DFT results

formula & system & theory & remark & result \\
\hline
amorphous SiO2 with 4.1 Si-CH3 per nm² & surface Si atom (bonded to 2 O and C, and to C of the adsorbate; 1.8 Å below the adsorbate-free surface's top heavy atom) beside reacted GaMe3 (split into C2H6Ga (on O) and CH3 (on Si)), coverage 0.69 per nm² & r²SCAN on r²SCAN+rVV10 geometries & one small patch, and a learned potential made the glass; other products may be lower & ground-state Bader charge of Si 3.02 e; Bader charge on Si in the core-hole state, including the charge of the hole 2.61 e \\
amorphous Si₃₆N₂₂C₂₈H₅₄ (SiCN:H, [H] = 39 at.%) & reaction Si-N + H2S → Si-SH + H-N of one molecule with one Si-N bond, at one 1.79 Å bond picked for a low product, with the attacked Si bonded to 4 N, and the leaving N to 3 Si at angles of 112° and 127° to the bond & r²SCAN+rVV10 & not checked against measurements; the glass is a bond-switching model & initial-state energy (molecule next to the bond) referenced to the free gas and the bare glass -0.42 eV \\
reaction between surface-bound TaBr₅ and one hydrogen adatom to give TaBr₄ and HBr, both adsorbed, on the N-terminated (101̄1) face of epsilon-phase TaN & - & harmonic transition-state theory on RPBE//rev-vdW-DF2 & only an estimate, as no saddle converged; a reactant or product has no intact minimum & log₁₀(k_−1/s⁻¹), reverse step, per site with θ = 1 for each reacting adsorbate, T = 300 °C -0.4 \\
wurtzite AlN:B with 16.7% cation substitution and B columns running along the c axis & stress-free, Al40B8N48 cell & HSE & - & piezoelectrically stiffened longitudinal sound velocity along the c axis 11.16 km/s \\
clean Ge(001)-(2×1) apart from the reaction site & reaction C(CH3)3* → H* + CH2C(CH3)2(g) (β-hydride elimination; the group's β H atom goes to a surface Ge atom that is two bonds from its site) at the two atoms of one dimer (Ge-C(CH3)3 and Ge-H), 2.56 nm² cell & transition-state theory on HSE06-D3(BJ)//r²SCAN+rVV10 & not checked against measurements & log10(k/s⁻¹) at 300 °C -4.0; log10(k/s⁻¹) at 400 °C -1.5; log10(k/s⁻¹) at 500 °C 0.5 \\
free sheet of graphene & one impact of a neutral 35 eV Ar atom, incident along the normal, aimed at a point 0.1 Å from the middle of the widest gap between the top atoms, on a line that passes 1.32 Å from C at the top and 1.36 Å from C at the top, slab at 0 K, at the moment of the greatest force on the projectile & r²SCAN molecular dynamics & one trajectory, not a mean & force F exerted on the projectile 29.9 eV/Å; projectile–C nearest-neighbor distance 1.82 Å; projectile depth below the topmost host atom (negative if above) -0.99 Å; kinetic energy E_kin of the bombarding particle 11.60 eV \\
an adlayer of C6H6 on Si-terminated TiSi(210) (axes b < c < a) & 0.97 nm² cell & r²SCAN+rVV10//rev-vdW-DF2 & not checked against measurements & E_ads per adsorbate at 1.0 nm⁻² (average, negative = bound) -0.69 eV; E_ads per adsorbate at 2.1 nm⁻² (average, negative = bound) -0.69 eV; E_ads per adsorbate at 3.1 nm⁻² (average, negative = bound) -0.66 eV; E_ads per adsorbate at 4.1 nm⁻² (average, negative = bound) -0.66 eV \\
a shorted capacitor of tetragonal (P4mm) KNbO3 (001) between VO2-ended SrVO3(001) electrodes & 17 cation planes thick, ending in KO, cubic perovskite SrVO3 strained to fit the film, abrupt single-domain model & r²SCAN+rVV10 & not checked against measurements; carriers spilled into the film in r2SCAN+rVV10, so barriers and fields reflect a pinned band edge, not the interface & out-of-plane zero-field polarization of the structure at the film center 35.6 μC/cm2 \\
C₂H₂ adspecies on the Si-terminated (011) surface of PtSi (cell axes b < a < c) & - & detailed balance with unit sticking on optB88-vdW//rev-vdW-DF2 & the same calculation in rev-vdW-DF2 missed its lab check on binding energies & lg(k_des/s⁻¹) at T = 200 °C -6.4; lg(k_des/s⁻¹) at T = 300 °C -2.3; lg(k_des/s⁻¹) at T = 400 °C 0.5 \\
formation of SiOC(CH₃)(CHC(CH₃)(O))* and I* from SiIOC(CH₃)(CHC(CH₃)(O))* on MnP-structured RhSi(011) terminated by Si atoms (axes chosen so that b < a < c) & - & r²SCAN+rVV10//rev-vdW-DF2 & the same calculation in rev-vdW-DF2 missed its lab check & barrier height from the adsorbed reactant to the transition state 0.94 eV \\
dissociative ionization of gaseous IrCl₃(OH) into IrCl₂(OH) + Cl⁺ + 2 e⁻ by electron impact & - & r²SCAN-D4//ωB97X-D3(BJ) & not checked against measurements; a ground state's spin is unsure & thermochemical threshold Eth(0 K) 15.89 eV \\
polar o-HfO₂ with 6.25% of the cations replaced by Er and 1.56% of the O sites left vacant as compensation & stress-free, one quasi-random Hf30Er2O63 cell, single domain, axis 1 the long one and 3 along the polarization as counted from fluorite & r²SCAN & not checked against measurements & piezoelectric stress coefficient e33 -1.20 C m⁻²; piezoelectric stress coefficient e31 -1.59 C m⁻²; piezoelectric stress coefficient e32 -1.38 C m⁻²; piezoelectric stress coefficient e15 -0.25 C m⁻²; piezoelectric stress coefficient e24 0.59 C m⁻² \\